First-principles data

A Zr_Al-Si_Al pair in alpha-Al2O3 (ground-state structure at each charge state q) was studied in DFT (r2SCAN) (remark: the pair may not be bound; its two charges lie on unlike sites or axes; not checked against measurements), where its transition level above valence band (+2/0) equals 4.61 eV, its pressure coefficient of the transition level's height above the valence band (+2/0) equals 26 meV/GPa and its pressure coefficient of the transition level's depth below the conduction band (+2/0) equals 23 meV/GPa. Within DD-RSH-CAM, Pt_Ga in gallium phosphide (GaP) (remark: spin-orbit coupling matters here, and is left out; less sure for a partly filled d or f shell; a charge may not be stable) is found to have a transition level above valence band (-2/-3) of 2.27 eV and a transition level below conduction band (-2/-3) of 0.04 eV. Within DD-r2SCAN, a H_i-Y_Hf pair in monoclinic HfO2 (total magnetic moment 0 μB for q = 0 and 1 μB for q = -1) (remark: one charge is never the lowest (negative U)) is found to have a transition level above valence band (0/-1) of 6.11 eV and a transition level below conduction band (0/-1) of 0.47 eV. Er_Zn in tetragonal magnesium zinc selenide (MgZnSe2) (space group No. 115) (ordered alloy) was studied in r2SCAN+rVV10 with HSE06 band edges + a hydrogenic model with r2SCAN's band mass (remark: the host's gap may be too narrow; this method missed its lab check; 4f levels left out), where its transition level above valence band (+1/0) equals 2.90 eV and its transition level below conduction band (+1/0) equals 0.04 eV. Be on C's site next to Mg on C's site in C (space group Fd-3m) (in its lowest form at each charge) was studied in DD-r2SCAN, where its transition level above valence band (0/-1) equals 2.45 eV, its pressure coefficient of the transition level's height above the valence band (0/-1) equals 2 meV/GPa and its pressure coefficient of the transition level's depth below the conduction band (0/-1) equals 4 meV/GPa. Ti_i in tetragonal gallium aluminum antimonide (GaAlSb2) (space group No. 115) (ordered alloy) was studied in DD-RSH-CAM (remark: a lower state may be missing; spin-orbit coupling matters here, and is left out; less sure for a partly filled d or f shell; this method missed its lab check), where its transition level above valence band (+2/+1) equals 0.41 eV and its transition level below conduction band (+2/+1) equals 0.75 eV. Within DFT (r2SCAN), an extra Ag atom in organosilicate glass (SiCOH) with two methyl groups to three Si (mean over cells' lowest sites) (remark: not checked against measurements; the glass is a bond-switching model; inside a band) is found to have a transition level above valence band (+2/+1) of -0.97 eV. A Zr_Al-Ti_Al pair in aluminum nitride (AlN) (ground-state structure at each charge state q) was studied in DFT (r2SCAN) (remark: the spin is unsure; not checked against measurements), where its transition level above valence band (0/-1) equals 4.13 eV, its pressure coefficient of the transition level's height above the valence band (0/-1) equals 8 meV/GPa and its pressure coefficient of the transition level's depth below the conduction band (0/-1) equals 34 meV/GPa. Within DFT (r2SCAN), an interstitial Sr atom in phosphosilicate glass with P/Si ratio 1/8 (most stable site in each amorphous cell, cell-averaged) (remark: not checked against measurements; the glass is a bond-switching model; a charge between them is left out, as it didn't stay on the guest) is found to have a transition level above valence band (+2/0) of 3.31 eV. A H_i-Zr_Si pair in alpha-quartz SiO2 (total magnetic moment 0 μB for q = +1 and 1 μB for q = 0) was studied in DD-r2SCAN (remark: one charge is never the lowest (negative U)), where its transition level above valence band (+1/0) equals 7.22 eV and its transition level below conduction band (+1/0) equals 3.36 eV. Within DD-RSH-CAM, B_i in orthorhombic magnesium zinc oxide (MgZnO2) (space group No. 26) (ordered alloy) (remark: a lower state may be missing; the host's gap may be too wide; this method missed its lab check) is found to have a transition level above valence band (+3/+1) of 4.08 eV, a transition level below conduction band (+3/+1) of 1.65 eV, a transition level above valence band (+1/0) of 5.56 eV and a transition level below conduction band (+1/0) of 0.17 eV. Within DD-r2SCAN, a V_N-Zn_Ga pair in gallium nitride (GaN) (total magnetic moment 0 μB for q = +2 and 1 μB for q = +1) (remark: one charge is never the lowest (negative U)) is found to have a transition level above valence band (+2/+1) of 1.19 eV and a transition level below conduction band (+2/+1) of 2.50 eV. Within HISS, a vacancy of Ge in alpha-quartz GeO2 (space group P3121) (net spin 1 μB at charge -3 and 0 μB at charge -4) (remark: one charge is never the lowest (negative U); an unsure charge correction; this method missed its lab check) is found to have a transition level above valence band (-3/-4) of 5.08 eV and a transition level below conduction band (-3/-4) of 1.83 eV. Within r2SCAN with HSE06 band edges, Na_Ta in ferroelectric LiTaO3 (remark: the host's gap is unsure; the carriers probably lie mostly on the host's atoms) is found to have a transition level above valence band (0/-4) of 1.82 eV and a transition level below conduction band (0/-4) of 3.62 eV. Within hybrid DFT (HSE06), a Ga_Si-Ga_Si pair in 4H-SiC (space group No. 186) (ground-state structure at each charge state q) (remark: the pair may not be bound; not checked against measurements) is found to have a transition level above valence band (-1/-2) of 1.09 eV, a pressure coefficient of the transition level's height above the valence band (-1/-2) of 4 meV/GPa and a pressure coefficient of the transition level's depth below the conduction band (-1/-2) of -2 meV/GPa. Within DFT (r2SCAN), Ca on Zr's site next to a vacancy of O in monoclinic ZrO2 (space group P21/c) (in its lowest form at each charge) (remark: not checked against measurements) is found to have a transition level above valence band (-1/-2) of 4.10 eV, a pressure coefficient of the transition level's height above the valence band (-1/-2) of 9 meV/GPa and a pressure coefficient of the transition level's depth below the conduction band (-1/-2) of -8 meV/GPa. O_i in hafnium zirconium oxide (HfZrO4) (space group No. 7) (spin magnetic moments of 0 and 1 μB in charge states +2 and +1, respectively, metastable in charge state +2) was studied in hybrid DFT (HSE06) (remark: one charge is never the lowest (negative U); the host itself traps this carrier about as well), where its transition level above valence band (+2/+1) equals 0.40 eV and its transition level below conduction band (+2/+1) equals 5.22 eV. A V_Sb-Si_Sb pair in gallium antimonide (GaSb) (ground-state structure at each charge state q) was studied in DD-r2SCAN (remark: one charge would lose its carrier to a band; not checked against measurements), where its transition level above valence band (+2/0) equals -0.04 eV, its pressure coefficient of the transition level's height above the valence band (+2/0) equals -131 meV/GPa and its pressure coefficient of the transition level's depth below the conduction band (+2/0) equals 276 meV/GPa. Cd_In in cubic indium aluminum arsenide (InAl3As4) (space group No. 215) (ordered alloy) was studied in hybrid DFT (HSE06) (remark: may be too deep; not checked against measurements), where its transition level above valence band (0/-1) equals 0.28 eV and its transition level below conduction band (0/-1) equals 1.87 eV. Within DFT (r2SCAN), Re on Sn's site in tetragonal rutile SnO2 (net spin 2 μB at charge +1 and 3 μB at charge 0) (remark: one charge would lose its carrier to a band; this method missed its lab check) is found to have a transition level above valence band (+1/0) of 1.85 eV and a transition level below conduction band (+1/0) of -0.07 eV. Within r2SCAN with HSE06 band edges, P_Se in cubic magnesium zinc selenide (MgZn3Se4) (space group No. 215) (ordered alloy) (remark: a charge may not be stable; may be too deep; the host's gap may be too narrow; this method missed its lab check) is found to have a transition level above valence band (+2/+1) of 0.01 eV and a transition level below conduction band (+2/+1) of 2.62 eV. Mo_i in gallium arsenide (GaAs) (ground-state structure at each charge state q) was studied in DFT (r2SCAN), where its transition level above valence band (+1/0) equals 0.62 eV, its pressure coefficient of the transition level's height above the valence band (+1/0) equals -14 meV/GPa and its pressure coefficient of the transition level's depth below the conduction band (+1/0) equals 125 meV/GPa. Within hybrid DFT (HSE06), N on Te's site beside N on Te's site in the same plane in free-standing monolayer 2H-MoTe2 (remark: such values missed their lab check) is found to have a transition level above valence band (+1/0) of -0.02 eV, a transition level below conduction band (+1/0) of 1.59 eV, a transition level relative to the vacuum level (+1/0) of -5.24 eV, a transition level above valence band (0/-1) of 0.92 eV, a transition level below conduction band (0/-1) of 0.65 eV and a transition level relative to the vacuum level (0/-1) of -4.30 eV. Within DD-r2SCAN, C on B's site in h-BN (space group P63/mmc) (net spin 1 μB at charge 0 and 0 μB at charge -1) is found to have a transition level above valence band (0/-1) of 6.12 eV and a transition level below conduction band (0/-1) of 0.62 eV.